one S atom on an unsupported monolayer of h-BN perforated by a six-atom, one-ring pore with 6 singly H-capped rim atoms / RPBE-D3(0) on r²SCAN+rVV10 geometries (remark: barely checked against measurements; a lower state that displaces an atom of the sheet isn't counted) / binding energy (at its deepest site, against the free atom, positive if bound): 1.16 eV / energy relative to an adatom on the pristine sheet (at its deepest site): -0.44 eV
hydroxylated monoclinic HfO2(-111), with 2.3 terminal OH and 2.3 bridging OH per nm², band of the W-F stretch of F bonded to Hf and W (mixed with the Hf-F stretch of F bonded to Hf and W; skeletal bend at W bonded to five F and two O; one mode per cell) at the reacting site after the step O-H* + WF6 → O-WF5* + HF, 1.3 nm² cell / r²SCAN+rVV10 (remark: not checked against measurements; other bonds also changed, which the equation doesn't show; the product may have lower forms) / infrared intensity (per cell, field normal to the surface): 3.2 km/mol
Ga7AlAs8 (space group F-43m), C on As's site, an ordered alloy, on the 16e site with 1 Al + 3 Ga neighbours at a mean 2.45 Å / DD-RSH-CAM + a hydrogenic model with r²SCAN's band mass (remark: spin-orbit coupling matters here, and is left out; this method missed its lab check) / transition level above valence band (0/-1): 0.04 eV / transition level below conduction band (0/-1): 1.67 eV
the transition state of the gas-phase ligand exchange Rh(acac)(cod) + Al(CH3)2Cl → Rh(cod)Cl + Al(acac)(CH3)2, singlet path, step 1 of 2; acac: acetylacetonate, cod: 1,5-cyclooctadiene / ωB97X-D3(BJ) / magnitude of the imaginary frequency: 42 cm-1 / Rh-C distance (additional bond between the two reactants): 2.47 Å / Rh-C Mayer bond order (additional bond between the two reactants): 0.25 / Rh-H distance (additional bond between the two reactants): 1.99 Å / Rh-H Mayer bond order (additional bond between the two reactants): 0.14 / total Hirshfeld charge on the first reactant's atoms: 0.30 e
a-Zn₂SiO₄, reaction Si-O + H2 → Si-H + H-O of one molecule with one Si-O bond, one representative site: d(Si–O) = 1.61 Å, attacked Si neighbors 4 O, leaving O neighbors 1 Si + 2 Zn, ∠Si–O–X = 118°, 148° from this bond / r²SCAN+rVV10 (remark: barely checked against measurements; a learned potential made the glass; other bonds change too; probably about 0.2 eV too low, to judge by coupled cluster on molecules; the search is unsure in glasses with a metal; reducing the cations instead may be far more favourable; the highest of 2 saddles; the attacked bond doesn't fully break; a higher saddle may lie on the way) / transition-state energy (relative to the free gas and the empty glass): 1.85 eV / activation barrier (from the molecule's lowest state beside the bond): 1.97 eV
Ag (space group Fm3̄m, #225), N interstitial at the (111) coherent twin boundary / r²SCAN (VASP) (remark: not checked against measurements) / segregation energy (on the lowest site in the fault, negative if bound): -0.103 eV
C-type Sc₂O₃, platinum at an interstitial site, in the most stable geometry along its diffusion pathway / r²SCAN (remark: a rival form or path lies close; not checked against measurements) / lowest principal value of the elastic dipole (positive if it expands the crystal) (charge +2, Fermi level at the valence band top): 7.2 eV / middle principal value of the elastic dipole (positive if it expands the crystal) (charge +2, Fermi level at the valence band top): 12.4 eV / highest principal value of the elastic dipole (positive if it expands the crystal) (charge +2, Fermi level at the valence band top): 30.5 eV
protonolysis reaction WO(NH₂)₂Cl₂(g) + NH₃(g) → WO(NH₂)₃Cl(g) + HCl(g) / transition-state theory with Eckart tunneling on PBE0-D3(BJ)//ωB97X-D3(BJ) (remark: the same calculation in ωB97M-V missed its lab check on rates) / log10 of the rate constant in cm³ molecule⁻¹ s⁻¹ (100 °C, high-pressure limit): -17.3 / log10 of the rate constant in cm³ molecule⁻¹ s⁻¹ (200 °C, high-pressure limit): -16.5 / log10 of the rate constant in cm³ molecule⁻¹ s⁻¹ (300 °C, high-pressure limit): -16.0 / log10 of the rate constant in cm³ molecule⁻¹ s⁻¹ (400 °C, high-pressure limit): -15.5